Simulation summary

Calculations on an H atom (of a hydroxyl; nearest O at 0.968 and 2.10 Å; its O has Zn at 1.98 Å (which has 4 O), In at 2.17 Å (6 O)) at interstitial H (charge -1; as a hydroxyl; nearest metals Zn at 2.4 Å, In at 2.7 Å, In at 3.1 Å, Ga at 3.1 Å and Ga at 3.2 Å) in amorphous In-Ga-Zn oxide (In:Ga:Zn = 4:1:1) with LAK on r2SCAN geometries (remark: such values missed their lab check, which had only other elements; a learned potential made the glass; it may ionize in a larger cell; metals trap two of the electrons, and in HSE06 such forms are almost never as stable as charge +1; includes a lasting rearrangement of the glass) yield a ²H QCC (C_Q) of 0.299 MHz and a ηQ of 0.05.
With DFT-r2SCAN, we obtain for a Ga atom (bonded to 4 O; 3.00 Å from the defect) at an O vacancy (charge 0; the missing O was bonded to 1 In and 2 Ga; nearest metals In at 1.8 Å, Ga at 1.8 Å, Ga at 2.7 Å, Ga at 3.0 Å and In at 3.6 Å) in amorphous In-Ga oxide (In:Ga = 2:1) (remark: not checked against measurements; a learned potential made the glass; the structure isn't a minimum in HSE06; it may ionize in a larger cell; with the core hole its sign may differ) an initial-state Ga 1s binding energy relative to the average for gallium in the defect-free film of -0.04 eV and an initial-state contribution to the Ga 1s binding energy shift, referenced to the same atom with no defect present of -0.13 eV.